Calculated properties

formula & space group & functional & remark & heat of formation [eV/atom] \\
\hline
tetragonal Ag6 Ni1 & I4/mmm & HSE & doubtful: it includes the strain energy of another functional's geometry & 0.1 \\
tetragonal As3 Pb1 Pd4 Sr2 & P-4m2 & PET-MAD-S 1.6 (machine-learned potential) & - & -0.8 \\
orthorhombic Bi1 C2 Cl4 N3 & Cmcm & r²SCAN+D4 & doubtful: it includes the strain energy of another functional's geometry & 0.0 \\
orthorhombic Fe1 Nb1 Pd4 & Cmmm & HSE & doubtful: it includes the strain energy of another functional's geometry & -0.4 \\
Cs3RhF6 & C2/m & PET-MAD-S 1.6 (machine-learned potential) & - & -2.6 \\
trigonal Cd1 Hg5 S3 Se3 & P3m1 & GGA-PBEsol & - & -0.2 \\
trigonal C7 Ge9 & P3m1 & rev-vdW-DF2 & - & 0.7 \\
tetragonal Cu2 In2 Ni1 Rh1 Zr2 & P-4m2 & DFT-LDA & doubtful: it includes the strain energy of another functional's geometry & -0.4 \\
rhombohedral C5 Si2 Ti2 W1 & R3m & PET-OMAD-S (machine-learned potential) & - & 0.1 \\
monoclinic ordered Sn0.5Ge0.5Se & P2_1/c & DFT-LDA & doubtful: it includes the strain energy of another functional's geometry & -0.3 \\
rhombohedral S6 Sn2 Ti1 & R-3 & r²SCAN+D3(BJ) & - & -0.8 \\
orthorhombic C1 Pb1 Si1 Sn1 & Pmm2 & r²SCAN & - & 0.7 \\
tetragonal Mo5 Ta1 Ti1 W1 & I4mm & DFT-LDA & doubtful: it includes the strain energy of another functional's geometry & -0.1 \\
hexagonal Pb1 Sn1 Ti4 & P-6m2 & DFT-LDA & - & -0.3 \\
ScNiZnAl & F-43m & MACE-MPA-0 (machine-learned potential) & - & -0.5 \\
Fe5Ru4Si3 & Imm2 & r²SCAN & - & -0.4 \\
Si6Sn5 & C2/c & HSE & doubtful: it includes the strain energy of another functional's geometry & 0.5 \\
trigonal C6 Si3 Ta2 Ti1 & P3m1 & PET-OMat-S (machine-learned potential) & - & 0.0 \\
BaLuTe2F & P4/mmm & HSE & doubtful: it includes the strain energy of another functional's geometry & -2.4 \\
tetragonal Al5 As4 Bi1 & I-4 & r²SCAN & - & -0.5 \\
orthorhombic ordered In0.8Ga0.2P0.8Sb0.2 & Imm2 & r²SCAN & - & -0.3 \\
orthorhombic Mg1 O3 Sn2 & Pmn2_1 & rev-vdW-DF2 & - & -1.7 \\
Sr2HgPBi & P21/m & r²SCAN & - & -0.9 \\
tetragonal Ba2 Cu2 O2 S2 Zn1 & I4/mmm & MACE-MPA-0 (machine-learned potential) & - & -1.4 \\
BaRu2AsP & I4mm & r²SCAN & - & -1.0 \\
orthorhombic Ca3 Fe1 N3 & Cmcm & PET-OMat-S (machine-learned potential) & - & -0.8 \\
orthorhombic Ge6 Pb1 Ta5 & Cmmm & HSE & doubtful: it includes the strain energy of another functional's geometry & 0.1 \\
NbIrCo2 & Amm2 & GGA-PBEsol & - & -0.3 \\
orthorhombic Cu1 Ta1 Te5 & Cmcm & HSE & doubtful: it includes the strain energy of another functional's geometry & -0.2 \\
hexagonal Sb1 Se2 & P6_3/mmc & rev-vdW-DF2 & - & 0.0 \\
Hf3Mn4Al & R-3m & LAK & doubtful: it includes the strain energy of another functional's geometry & 0.0 \\
tetragonal Au2 Cr1 Pt9 & P4/mmm & GGA-PBEsol & - & 0.0 \\